DFT results

r2SCAN-D4/SMD//B3LYP-D4 with no outer waters run on the aqueous equilibrium [Cu(H2O)4]⁺ + C3H2O4²⁻ ⇌ [Cu(C3H2O4)(H2O)2]⁻ + 2 H2O, ligand, in any protonation state: malonate (remark: the same calculation in ωB97M-V/SMD missed its lab check; the method's mean absolute error on like measurements is 8.8 log units) finished: log10 of the binding constant at 25 °C = 9.4
PBE0-D3(BJ)/SMD//B3LYP-D4 with 12 explicit outer waters run on reaction [FeF₃(H₂O)₃]⁻ + F⁻ ⇌ [FeF₄(H₂O)₂]²⁻ + H₂O in aqueous solution (remark: the same calculation in ωB97M-V/SMD missed its lab check; the method's mean absolute error on like measurements is 2.2 log units; a structure keeps a stray imaginary mode) finished: log10 of the binding constant at 25 °C = -4.0
r2SCAN-D4/SMD//B3LYP-D4 with no outer waters run on aqueous Cl⁻ association ([FeCl₂(H₂O)₄] + Cl⁻ = [FeCl₃(H₂O)₂]⁻ + 2 H₂O) (remark: the same calculation in ωB97M-V/SMD missed its lab check; the method's mean absolute error on like measurements is 8.8 log units) finished: log10 of the binding constant at 25 °C = 8.0
ωB97M-V/SMD//B3LYP-D4 with no outer waters run on C₆H₅N₃ binding to [Cr(H₂O)₆]³⁺ in water (giving [Cr(C₆H₅N₃)(H₂O)₅]³⁺ + H₂O), ligand, in any protonation state: benzotriazole (remark: this method missed its lab check; the method's mean absolute error on like measurements is 8.1 log units) finished: log10 of the binding constant at 25 °C = 1.0, standard Gibbs energy of reaction at 25 °C = -6.0 kJ/mol